Simulation summary

PW6B95-D3(BJ)//ωB97X-D3(BJ) gives the reaction Zr(N(CH3)2)4(g) + SiH4(g) → Zr(N(CH3)2)3(SiH3)(g) + HN(CH3)2(g) (remark: not checked against measurements) a ΔH‡(298 K) relative to separated reactants on the singlet surface of 99.3 kJ/mol. PBE0-D3(BJ)//ωB97X-D3(BJ) predicts that the bimolecular oxidative-addition reaction between Ru(CO)4(g) and H2S(g) producing RuH(SH)(CO)4(g) (remark: the same calculation in ωB97M-V missed its lab check on activation energies) has a ΔH‡(298 K) relative to separated reactants on the singlet surface of -33.2 kJ/mol. PW6B95-D3(BJ)//ωB97X-D3(BJ) (ωB97X-V for some structures) gives the vapor-phase addition of SiH4 to MoO2(C5H7O2)2 to form Mo(SiH3O)(C5H7O2)2(OH) (acac: acetylacetonate) (remark: not checked against measurements) a ΔH‡(298 K) relative to separated reactants on the singlet surface of 117.3 kJ/mol. PBE0-D3(BJ)//ωB97X-D3(BJ) predicts that the gas-phase ligand exchange Ta(CH3)3Cl2 + SiH3N(CH3)2 → Ta(N(CH3)2)(CH3)2Cl2 + SiH3CH3 (remark: not checked against measurements) has a ΔH‡(298 K) relative to separated reactants on the singlet surface of 74.2 kJ/mol. PBE0-D3(BJ)//ωB97X-D3(BJ) predicts that the gas-phase reaction Ru(C2H5)Cp(CO) + Si(NH2)(OSiH3)3 → RuH(NHSi(OSiH3)3)(C2H5)Cp(CO) (second reactant: a molecular model of an amino group on oxide; surface modeled: silicon oxynitride) (remark: not checked against measurements) has a ΔH‡(298 K) relative to separated reactants on the singlet surface of 58.3 kJ/mol. r2SCAN-D4//ωB97X-D3(BJ) gives the homogeneous gas-phase protolytic reaction between Pt(NH2)2F4 and NH3 producing Pt(NH2)3F3 and HF (remark: the same calculation in ωB97M-V missed its lab check on activation energies; spin-contaminated; a species has a lower, rearranged form; part of the path wasn't followed, so the barrier may be higher) a ΔH‡(298 K) relative to separated reactants on the singlet surface of 44.0 kJ/mol. ωB97M-V//ωB97X-D3(BJ) predicts that the homogeneous gas-phase protolytic reaction between SiBr3Cl and HCl producing SiBr2Cl2 and HBr (remark: this method missed its lab check on activation energies) has a ΔH‡(298 K) relative to separated reactants on the singlet surface of 163.2 kJ/mol. ωB97M-V//ωB97X-D3(BJ) gives the homogeneous gas-phase protolytic reaction between SiH3N(CH3)2 and PH3 producing CH3N(CH3)SiH2PH2 and H2 (remark: this method missed its lab check on activation energies) a ΔH‡(298 K) relative to separated reactants on the singlet surface of 217.1 kJ/mol. PW6B95-D3(BJ)//ωB97X-D3(BJ) gives the gas-phase protolysis WH2Br3 + H2 → WH3Br2 + HBr (remark: the same calculation in ωB97M-V missed its lab check on activation energies; the saddle lies below the separated products; strong spin-orbit coupling is left out) an activation enthalpy at 298 K relative to the separated reactants on the doublet surface of 104.9 kJ/mol. ωB97M-V//ωB97X-D3(BJ) gives the gas-phase protolysis MoOCl4 + PH3 → MoO(PH2)Cl3 + HCl (remark: this method missed its lab check on activation energies) a ΔH‡(298 K) relative to separated reactants on the singlet surface of 58.0 kJ/mol. CCSD(T)//ωB97X-D3(BJ) predicts that the vapor-phase conversion of HfF4 and GeH3 into HfF3 and GeH3F by an abstraction mechanism (remark: the same calculation in ωB97M-V missed its lab check on activation energies; the saddle lies below the separated products; strong spin-orbit coupling is left out; its basis overbinds saddles with such heavy atoms, so the barrier is probably too low) has an activation enthalpy at 298 K relative to the separated reactants on the doublet surface of 92.1 kJ/mol. PW6B95-D3(BJ)//ωB97X-D3(BJ) gives the gas-phase insertion Pt(MeCp)(CH3)3 + GeH2 → Pt(GeH2CH3)(MeCp)(CH3)2 (remark: the same calculation in ωB97M-V missed its lab check on activation energies; part of the path wasn't followed, so the barrier may be higher) a ΔH‡(298 K) relative to separated reactants on the singlet surface of -15.9 kJ/mol. ωB97M-V//ωB97X-D3(BJ) predicts that the gas-phase abstraction Cu(dmap)2 + OH → Cu(CH3N(CH2)CH2CH(CH3)O)(dmap) + H2O (dmap: 1-dimethylamino-2-propoxide) (remark: this method missed its lab check on activation energies; spin-contaminated) has a ΔH‡(298 K) relative to separated reactants on the singlet surface of -17.6 kJ/mol. ωB97M-V//ωB97X-D3(BJ) gives WH2Cl4 + SiH4 → WH3Cl3 + SiH3Cl (gas-phase ligand exchange) (remark: not checked against measurements; a lower saddle may exist) a ΔH‡(298 K) relative to separated reactants on the singlet surface of 23.0 kJ/mol. PBE0-D3(BJ)//ωB97X-D3(BJ) predicts that the homogeneous gas-phase protolytic reaction between AlH(CH3)2 and H2 producing AlH2(CH3) and CH4 (remark: the same calculation in ωB97M-V missed its lab check on activation energies) has a ΔH‡(298 K) relative to separated reactants on the singlet surface of 92.4 kJ/mol. PBE0-D3(BJ)//ωB97X-D3(BJ) predicts that the protonolysis reaction Ga(C2H5)3 + CH3C(O)OH → Ga(CH3C(O)O)(C2H5)2 + C2H6 in the gas phase (remark: the same calculation in ωB97M-V missed its lab check on activation energies) has a ΔH‡(298 K) relative to separated reactants on the singlet surface of -45.2 kJ/mol.